{"formula": "orthorhombic HfTi₂Fe₃Rh₃Ga₃", "sg": "Imm2", "xc": "DFT-PBEsol", "volume [Å3/atom]": 13}
{"formula": "monoclinic Sc₂Sb₂Se₃S₃", "sg": "Pm", "xc": "RS-DDH+SOC", "computed electronic band gap [eV]": 1.2}
{"formula": "orthorhombic Zn₂CdO₃", "sg": "Cmc2₁", "case": "(100)-oriented surface, 10.1 Å thick film", "xc": "DFT-PBEsol", "valence band maximum below the vacuum level [eV]": 6.4}
{"formula": "tetragonal MgSc₂Ge₂", "sg": "P4/mbm", "xc": "DFT (LDA)", "remark": "doubtful: it includes the strain energy of another functional's geometry", "enthalpy of formation [eV atom⁻¹]": -0.7}
{"formula": "hexagonal LaPtPdIn", "sg": "P6̄m2", "case": "Ag incorporated on the Pt sublattice, 1 of 8 replaced", "xc": "DFT (r2SCAN)", "DOS within ~0.4 eV of EF [states/eV per atom]": 0.485}
{"formula": "SrCuO₂", "case": "slab cut parallel to the (100) plane, ≈9 Å thick, Cu → Co substitution at the outermost Cu sites", "xc": "optB88-vdW", "vacuum work function [eV]": 2.0}
{"formula": "orthorhombic Ba₂Pt₃Ga", "sg": "Pmm2", "case": "neutral Ba self-interstitial, cell size N_atoms = 24", "xc": "OFR2", "DOS within ~0.4 eV of EF [states/eV per atom]": 0.453}
{"formula": "monoclinic Hf₄TaNb₂C₇", "sg": "Cm", "xc": "rev-vdW-DF2", "DOS within ~0.4 eV of EF [states/eV per atom]": 0.266, "excess enthalpy over a mechanical mixture of C2/m Hf₄Nb₃C₇ and C2/m Hf₄Ta₃C₇ [meV per atom]": -0.860}
{"formula": "tetragonal UGeTe", "sg": "I4/mmm", "case": "neutral U vacancy, cell size N_atoms = 30", "xc": "DFT-PBEsol", "DOS within ~0.4 eV of EF [states/eV per atom]": 1.882, "spin polarisation in the vicinity of the Fermi level [%]": 62.73, "M_tot per cell [μB]": 14, "largest single-site spin moment (m_max) [μB]": 1.569}
{"formula": "orthorhombic Nb₂WVS₈", "sg": "Pmm2", "xc": "r2SCAN+D3(BJ)", "remark": "doubtful", "spin polarisation in the vicinity of the Fermi level [%]": -28.33}
{"formula": "tetragonal BaLa₂Zn₃", "sg": "P4/mmm", "case": "neutral Zn vacancy (13-fold site), 24-site supercell, all Δμ = 0 relative to the elemental phases", "xc": "DFT (r2SCAN)", "formation energy [eV]": 0.8}
{"formula": "hexagonal Zr₂PbC", "sg": "P6₃/mmc", "case": "neutral Pb vacancy, cell size N_atoms = 32", "xc": "BEEF-vdW", "DOS within ~0.4 eV of EF [states/eV per atom]": 0.477}
{"formula": "orthorhombic K₅Na₃O₄", "sg": "Imm2", "xc": "DD-RSH-CAM", "computed electronic band gap [eV]": 3.4}
{"formula": "tetragonal HfVAu₄", "sg": "P4/mmm", "xc": "DFT (r2SCAN)", "remark": "without LO-TO splitting", "ω_max(Γ) [cm⁻¹]": 208}
{"formula": "KRb3Cl8F4", "sg": "I4/mmm", "xc": "DFT (LDA)", "CBM effective mass [m_e]": 0.57}
{"formula": "monoclinic Hf₃PtS₈", "sg": "P2/m", "case": "free-standing 2D crystal, thickness 1 layer", "xc": "rVV10", "cleavage energy [J/m2]": 0.4}
{"formula": "monoclinic KHgS", "sg": "C2/m", "xc": "DFT (r2SCAN)", "minimum distance between any two atoms [Å]": 2.681}
{"formula": "Ru5Rh", "sg": "P-6m2", "case": "(11-20) surface, 5.4 Å film", "xc": "hybrid DFT (HSE06)", "remark": "doubtful: it includes the strain energy of another functional's geometry", "specific surface energy [J/m2]": 3.6}
{"formula": "hexagonal LaCo₃Ga₂", "sg": "P6/mmm", "case": "In incorporated on the Ga sublattice, 1 of 12 replaced", "xc": "DFT (r2SCAN)", "DOS within ~0.4 eV of EF [states/eV per atom]": 0.716, "spin polarisation in the vicinity of the Fermi level [%]": -39.73, "largest single-site spin moment (m_max) [μB]": 1.737}
{"formula": "cubic ZrRhZnIn", "sg": "F4̄3m", "case": "(110)-oriented surface, 9.1 Å thick film", "xc": "SG4", "DOS within ~0.2 eV of EF [states/eV per atom]": 0.739}
{"formula": "trigonal NbFe₈Al₃", "sg": "P3m1", "case": "neutral Al vacancy (next to 3 Al, 12 Fe and 1 Nb), cell size N_atoms = 36", "xc": "DFT (r2SCAN)", "mean outward displacement of first-shell atoms from the defect site [Å]": -0.004, "max. displacement of host atoms [Å]": 0.083}
{"formula": "tetragonal YTi₂Co₃", "sg": "P4/mmm", "case": "(110)-oriented surface, 8.4 Å thick film", "xc": "DFT-PBEsol", "specific surface energy [J/m2]": 1.7}
{"formula": "MgIrGe", "sg": "P4/nmm", "case": "(100) surface, 12.2 Å film", "xc": "hybrid DFT (HSE06)", "vacuum work function [eV]": 4.4}
{"formula": "monoclinic InGa₂BAs₄", "sg": "Cm", "case": "(010)-oriented surface, 7.8 Å thick film", "xc": "mBEEF", "electron affinity χ [eV]": 4.2}
{"formula": "monoclinic PtCo₂NiGe₄", "sg": "Pm", "xc": "PET-OMat-S (machine-learned potential)", "S-wave velocity of the polycrystalline material [km s⁻¹]": 2.444, "θD from elastic constants [K]": 336.1}
{"formula": "Ba2LaRuO6", "sg": "P-1", "case": "Cs substituting for Ba, 1 in 6", "xc": "AM05", "remark": "not the ground state", "computed HOMO-LUMO gap [eV]": 0.000}
{"formula": "MnP-type PdSi", "sg": "Pnma", "case": "(110) surface, 5.8 Å film", "xc": "hybrid DFT (HSE06)", "remark": "doubtful: it includes the strain energy of another functional's geometry", "specific surface energy [J/m2]": 1.4}
{"formula": "hexagonal Lu₅Rh₃", "sg": "P6₃/mcm", "case": "neutral Lu vacancy (3-fold site), cell size N_atoms = 32", "xc": "r2SCAN+SOC", "DOS within ~0.4 eV of EF [states/eV per atom]": 0.598}
{"formula": "rhombohedral Bi₂SbTe", "sg": "R3̄m", "case": "(101̄0)-oriented surface, 8.0 Å thick film", "xc": "MACE-MPA-0 (machine-learned potential)", "specific surface energy [J/m2]": 0.2}
{"formula": "orthorhombic Ni₅In", "sg": "Cmmm", "case": "(100)-oriented surface, 3.6 Å thick film", "xc": "DFT (LDA)", "DOS within ~0.2 eV of EF [states/eV per atom]": 1.622, "spin polarisation in the vicinity of the Fermi level [%]": -61.40, "largest single-site spin moment (m_max) [μB]": 0.524}
{"formula": "TiInAl2N4", "sg": "Pm", "xc": "DFT-PBEsol", "DOS within ~0.4 eV of EF [states/eV per atom]": 0.383, "spin polarisation in the vicinity of the Fermi level [%]": 26.41, "largest single-site spin moment (m_max) [μB]": 0.490, "excess enthalpy over a mechanical mixture of P3m1 TiAlN₂ and P3m1 InAlN₂ [meV per atom]": 43.71}
{"formula": "tetragonal MgRh₂PtB", "sg": "P4/mmm", "case": "neutral Rh-on-Mg antisite, 30-site supercell, all Δμ = 0 relative to the elemental phases", "xc": "optB88-vdW", "remark": "doubtful: it includes the strain energy of another functional's geometry", "formation energy [eV]": 3.0}